First-principles data

## rhombohedral Al1 Te1 (space group R3m, No. 160), at p = 6 GPa
rev-vdW-DF2 results
volume per atom: 27.0 Å³ per atom

## HfTaZrSi6 (space group P2)
r2SCAN+D3(BJ) results
formation energy per atom: -0.53 eV per atom

## rhombohedral Al2 B1 Ga1 P4 (space group R3m, No. 160)
DFT (PBEsol) results
volume per atom: 18.1 Å³ per atom

## tetragonal Al1 Ba1 Ga1 Te4 (space group P-42m, No. 111)
DFT (r2SCAN) results
lowest zone-center optical phonon frequency (negative if imaginary): 31.26 cm-1
direction-averaged optical dielectric constant: 6.579
n<sub>avg</sub> (long-wavelength limit, mean over directions): 2.565

## monoclinic Ca2 Ni1 Ru1 Zn1 (space group Cm, No. 8)
PET-OMat-S (machine-learned potential) results
highest Γ-point phonon frequency of the simulation cell: 234.0 cm-1
energy relative to the composition-weighted average of Ca<sub>2</sub>ZnNi<sub>2</sub> and Ca<sub>2</sub>ZnRu<sub>2</sub> in their Immm forms: 42.2 meV per atom

## HfNi2Si2 (space group I4/mmm)
optB86b-vdW results
calculated band gap: 0.00 eV

## orthorhombic O4 Rh1 Sc1 Zn1 (space group Imma, No. 74), -0.75% isotropic strain within the (100) plane
DFT (r2SCAN) results
remark: doubtful
total (electronic + ionic) dielectric constant: 13.1

## rhombohedral S2 Sc1 Zn1 (space group R-3m, No. 166)
hybrid DFT (HSE06) results
volume per atom: 17.6 Å³ per atom

## tetragonal Ni1 Pt2 W1 (space group I4/mmm, No. 139)
DFT (PBEsol) results
formation energy per atom: -0.28 eV per atom

## monoclinic Ag6 Ga1 (space group C2/m, No. 12)
DFT (r2SCAN) results
mean density of states in a window of roughly ±0.2 eV centred on E<sub>F</sub>: 0.269 states/eV per atom

## tetragonal Ga2 P1 Sb1 (space group I-42d, No. 122)
hybrid DFT (HSE06) results
volume per atom: 24.2 Å³ per atom

## full-Heusler TaFe<sub>2</sub>Al (space group Fm-3m, No. 225)
DFT (PBEsol) results
volume per atom: 12.5 Å³ per atom

## YAlCl6 (space group C2)
rVV10 results
lowest zone-center optical phonon frequency (negative if imaginary): 43.86 cm-1

## rhombohedral Cs1 F3 Sr1 (space group R-3c, No. 167)
GW (G0W0 from PBEsol) results
calculated band gap: 9.60 eV

## orthorhombic Ta1 Ti1 W6 (space group Amm2, No. 38)
DFT (PBEsol) results
formation energy per atom: -0.08 eV per atom

## rhombohedral La2 Rh1 (space group R-3m, No. 166), -2.4% isotropic strain within the (0001) plane
PET-MAD-S 1.6 (machine-learned potential) results
remark: without LO-TO splitting
highest-frequency Γ mode without LO–TO splitting: 144 cm-1